Simulation summary

We ran GGA-PBEsol on tin on the bismuth site in zincblende BiGa (1 in every 16 substituted) and found that its near-Fermi-level density of states (DOS, window half-width ≈ 0.4 eV) is 0.186 states/eV per atom.
We ran GGA-PBE on Ga substituting for Fe in L12 Pd3Fe (space group Pm-3m) (1 in 8) and found that its near-Fermi-level density of states (DOS, window half-width ≈ 0.4 eV) is 0.990 states/eV per atom, its spin polarisation near the Fermi level is -41.26 %, its net spin magnetisation per cell is 30.18 μ_B and its largest single-site spin moment (m_max) is 3.289 μ_B.
When strontium on the calcium site in CaSb2Zn2 (space group #164) (1 in every 6 substituted) is calculated with r²SCAN, the near-Fermi-level density of states (DOS, window half-width ≈ 0.4 eV) is 0.035 states/eV per atom.
We ran DFT-LDA on a neutral Pt vacancy in PtNiS2 (space group R3m) (28-atom cell) and found that its near-Fermi-level density of states (DOS, window half-width ≈ 0.4 eV) is 0.610 states/eV per atom.
We ran GGA-PBE on a neutral P vacancy (next to 6 Nb) in TaNb2P3 (space group P-6m2) (24-atom cell) and found that its near-Fermi-level density of states (DOS, window half-width ≈ 0.4 eV) is 0.410 states/eV per atom.
We ran GGA-PBEsol on tungsten on the hafnium site (site 3 of 3) in Hf5N6Zr (space group #187) (20% W-doped) and found that its near-Fermi-level density of states (DOS, window half-width ≈ 0.4 eV) is 0.349 states/eV per atom.
We ran GGA-PBEsol on a neutral magnesium monovacancy (next to 12 Cu and 4 Mg) in ordered Mg0.75Cd0.25Cu2 (space group #115) (periodic cell with 24 atoms) and found that its near-Fermi-level density of states (DOS, window half-width ≈ 0.4 eV) is 0.356 states/eV per atom.
We ran GGA-PBEsol on MoN2Ta (space group #194) and found that its near-Fermi-level density of states (DOS, window half-width ≈ 0.4 eV) is 0.285 states/eV per atom.
When chlorine on the tellurium site (site 2 of 2) in In4Te3 (space group #166) (16.7% Cl-doped) is calculated with GGA-PBEsol, the near-Fermi-level density of states (DOS, window half-width ≈ 0.4 eV) is 0.357 states/eV per atom.
When Al2B6Fe (space group #166) is calculated with revTPSS, the near-Fermi-level density of states (DOS, window half-width ≈ 0.4 eV) is 0.180 states/eV per atom, the spin polarisation near the Fermi level is 45.98 % and the largest single-site spin moment (m_max) is 1.823 μ_B.
When molybdenum on the niobium site in NbS3SeW (space group #156) (1 in every 4 substituted) is calculated with DFT-LDA (remark: doubtful), the near-Fermi-level density of states (DOS, window half-width ≈ 0.4 eV) is 0.328 states/eV per atom.
We ran GGA-PBE on the neutral carbon interstitial in MoN3TaW (space group #156) (periodic cell with 24 atoms) and found that its near-Fermi-level density of states (DOS, window half-width ≈ 0.4 eV) is 0.352 states/eV per atom.
When arsenic on the phosphorus site (next to 3 Zn and 6 Zr) in PZnZr (space group #157) (1 in every 9 substituted) is calculated with DFT-LDA, the near-Fermi-level density of states (DOS, window half-width ≈ 0.4 eV) is 0.534 states/eV per atom.
We ran DFT-LDA on Cd substituting for Mg (site 3 of 3) in Mg5Al3 (space group C2) (5% Cd) and found that its near-Fermi-level density of states (DOS, window half-width ≈ 0.4 eV) is 0.408 states/eV per atom.
When a neutral oxygen monovacancy in IrO2 (space group #136) (periodic cell with 24 atoms) is calculated with optB88-vdW, the near-Fermi-level density of states (DOS, window half-width ≈ 0.4 eV) is 0.492 states/eV per atom.
When neutral antisite boron on the ruthenium sublattice in orthorhombic B2Ru (periodic cell with 24 atoms) is calculated with r2SCAN+rVV10, the near-Fermi-level density of states (DOS, window half-width ≈ 0.4 eV) is 0.218 states/eV per atom.
We ran GGA-PBEsol on ZrVB4 (space group Immm) and found that its near-Fermi-level density of states (DOS, window half-width ≈ 0.4 eV) is 0.341 states/eV per atom, its Drude plasma energy ħω_p averaged over directions is 5.159 eV, its ρ × λ (directional average) is 9.966 10⁻¹⁶ Ω m² and its ΔH_mix relative to ZrB2 (P6/mmm) and VB2 (P6/mmm) is 104.2 meV per atom.
We ran r²SCAN on tin on the antimony site (site 2 of 2) in ordered GaAs0.5Sb0.5 (space group #160) (1 in every 8 substituted) and found that its near-Fermi-level density of states (DOS, window half-width ≈ 0.4 eV) is 0.082 states/eV per atom.
When a neutral silicon monovacancy (4-fold site) in Pt2Si2Y (space group #129) (periodic cell with 30 atoms) is calculated with GGA-PBEsol, the near-Fermi-level density of states (DOS, window half-width ≈ 0.4 eV) is 0.492 states/eV per atom.
We ran optB88-vdW on orthorhombic PtSi (space group Pnma) and found that its near-Fermi-level density of states (DOS, window half-width ≈ 0.4 eV) is 0.258 states/eV per atom.
We ran rev-vdW-DF2 on a neutral gallium monovacancy (site 3 of 4) in Al2Ga4N5P (space group #156) (periodic cell with 36 atoms) and found that its near-Fermi-level density of states (DOS, window half-width ≈ 0.4 eV) is 0.067 states/eV per atom.
We ran r²SCAN on ζ′-Au5Sn and found that its near-Fermi-level density of states (DOS, window half-width ≈ 0.4 eV) is 0.259 states/eV per atom.
We ran GGA-PBEsol on a neutral N vacancy in ScV2N2Br (space group P-6m2) (24-atom cell) and found that its near-Fermi-level density of states (DOS, window half-width ≈ 0.4 eV) is 0.729 states/eV per atom, its spin polarisation near the Fermi level is 1.93 %, its net spin magnetisation per cell is 0.640 μ_B and its largest single-site spin moment (m_max) is 0.124 μ_B.
We ran GGA-PBE on neutral interstitial antimony in NaCl-type LaSb (periodic cell with 32 atoms) (remark: doubtful) and found that its near-Fermi-level density of states (DOS, window half-width ≈ 0.4 eV) is 0.359 states/eV per atom.
We ran r²SCAN on a neutral tungsten monovacancy (site 3 of 6) in MoN7W6 (space group #8) (periodic cell with 42 atoms) and found that its near-Fermi-level density of states (DOS, window half-width ≈ 0.4 eV) is 0.424 states/eV per atom.
We ran GGA-PBEsol on a neutral H interstitial in RuIr (space group P4/mmm) (32-atom cell) (remark: doubtful: the result may have an error that comes from the set-up or the analysis) and found that its near-Fermi-level density of states (DOS, window half-width ≈ 0.4 eV) is 0.873 states/eV per atom.
When iodine on the sulfur site (next to 3 Ta) in S4TaW (space group #187) (1 in every 16 substituted) is calculated with rev-vdW-DF2, the near-Fermi-level density of states (DOS, window half-width ≈ 0.4 eV) is 0.254 states/eV per atom.
When AuPt (space group #123) is calculated with AM05, the near-Fermi-level density of states (DOS, window half-width ≈ 0.4 eV) is 0.833 states/eV per atom.
We ran r²SCAN on B substituting for N (site 1 of 2) in Ti5C2N3 (space group C2/m) (4.76% B) and found that its near-Fermi-level density of states (DOS, window half-width ≈ 0.4 eV) is 0.312 states/eV per atom.
We ran r²SCAN on AlB2-type NbB2 (space group P6/mmm) and found that its near-Fermi-level density of states (DOS, window half-width ≈ 0.4 eV) is 0.316 states/eV per atom.
We ran PBE+D3(BJ) on W2MoReS8 (space group Pmm2) and found that its near-Fermi-level density of states (DOS, window half-width ≈ 0.4 eV) is 0.231 states/eV per atom.
We ran GGA-PBEsol on ordered Hf0.25Zr0.75N (space group #65) and found that its near-Fermi-level density of states (DOS, window half-width ≈ 0.4 eV) is 0.322 states/eV per atom.